At the r2SCAN-D4/SMD//B3LYP-D4 level, the Si-O bond-breaking step in wet etching of SiO2 (modeled by the Si(OH)2F-OSi(OH)3 cluster) by liquid water (associative mechanism, in pure water, 3 extra water molecules treated explicitly) (remark: this method missed its lab check) shows a ΔGRC relative to isolated reactants (T = 25 °C) of -7.3 kJ/mol, a Gibbs free energy change at 25 °C from the separated reactants to transition state 1 (Si-O bond-forming step) of 28.8 kJ/mol, a relative Gibbs energy of intermediate 1 (adduct, 25 °C, separated reactants = 0) of 23.3 kJ/mol, a ΔG(IM2) relative to isolated reactants (adduct, T = 25 °C) of 37.8 kJ/mol, a Gibbs free energy change for forming the third intermediate (adduct) from the isolated reactants at 25 °C of 40.6 kJ/mol and a free energy of the Si–O bond-breaking transition state TS4 relative to the isolated reactants at 25 °C of 45.1 kJ/mol.

At the rev-vdW-DF2 level, SiCl3CH3 on Si-terminated h-MoSi2(10-11) shows an internal C-H bond length of the adsorbate of 1.10 Å, an internal C-Si bond length of the adsorbate of 1.84 Å and a longest intra-adsorbate Si-Cl bond length of 2.07 Å.

According to transition-state theory on r2SCAN+rVV10, the reaction O-H* + Mo(cht)(CO)3 → O-Mo(CO)3(cht·H)* (Mo(cht)(CO)3 = tricarbonyl(cycloheptatriene)molybdenum) at a full inhibitor layer of trimethoxy(propyl)silane (bound by Si(nPr)(OMe)3 + H* → SiC5H13O2* + CH4O; 2.8 per nm²) on amorphous SiO2 surface bearing 4.1 OH groups per nm² (1.45 nm² supercell, gas pressure 10 Pa) (remark: not checked against measurements; from a constrained structure, not a true saddle; one patch of a glass that a learned potential made; the final products' energy is unknown; the slab has a lower form; with estimated vibrations) has a log10 of the net rate per site in s⁻¹ at 150 °C, ignoring competing reactions of -28.4, a log10 of the net rate per site in s⁻¹ at 250 °C, ignoring competing reactions of -23.3 and a log10 of the net rate per site in s⁻¹ at 350 °C, ignoring competing reactions of -19.7.

At the r2SCAN level, an O atom (bonded to 1 In and 3 Zn; 3.41 Å from the defect) at interstitial H (charge +1; as a hydroxyl; nearest metals Zn at 2.4 Å, Zn at 2.6 Å, Zn at 2.6 Å, In at 2.7 Å and Zn at 2.8 Å) in non-crystalline In-Zn oxide of metal composition In:Zn = 1:2 (remark: such values missed their lab check; a learned potential made the glass) shows a nuclear quadrupole coupling constant C_Q of ¹⁷O of -1.35 MHz and a ηQ of 0.48.